DFT-r2SCAN predicts that PrPd2Au3 in Imm2 has a formation enthalpy of -0.66 eV/atom.